ZrMoN (P4/nmm) by DFT (r2SCAN) → resistivity times mean free path along worst axis 13.2 ×10⁻¹⁶ Ω m²
Sc3Mg (P63/mmc) by DFT (r2SCAN) → resistivity times mean free path along worst axis 22.2 ×10⁻¹⁶ Ω m², spin polarisation of current 19 %
intermetallic Ca₂LaAg₃ (Cmmm, #65) by DFT (r2SCAN) → resistivity times mean free path along worst axis 19.2 ×10⁻¹⁶ Ω m²
intermetallic ScPt₃ (P6₃/mmc, #194) by DFT (r2SCAN) → resistivity times mean free path along worst axis 14.0 ×10⁻¹⁶ Ω m²
strontium aluminum silicide (SrAlSi) (P6₃/mmc, #194) by DFT (r2SCAN) → resistivity times mean free path along worst axis 40.4 ×10⁻¹⁶ Ω m²
CaRu2C2 (Fddd) by DFT (r2SCAN) → resistivity times mean free path along worst axis 47.1 ×10⁻¹⁶ Ω m²
AgGe13Si17P (Pm) by DFT (r2SCAN) → resistivity times mean free path along worst axis 400 ×10⁻¹⁶ Ω m²
Sc2Pd5Au (Pbam) by DFT (r2SCAN) → resistivity times mean free path along worst axis 25.5 ×10⁻¹⁶ Ω m²
Ca4InN (Cmcm) by r2SCAN+rVV10 → resistivity times mean free path along worst axis 295 ×10⁻¹⁶ Ω m², spin polarisation of current 49 %
La3RhPd2InSn2 (Amm2) by DFT (r2SCAN) → resistivity times mean free path along worst axis 29.0 ×10⁻¹⁶ Ω m²
Sc3Co2 (C2/m) by DFT (r2SCAN) → resistivity times mean free path along worst axis 48.9 ×10⁻¹⁶ Ω m²
intermetallic SrCu₃Zn (Imma, #74) by DFT (r2SCAN) → resistivity times mean free path along worst axis 19.8 ×10⁻¹⁶ Ω m²